Simulation summary

When PtIr3Ge2Si2 in Amm2 is calculated with PBEsol, the mean atomic volume is 14.5 Å³/atom.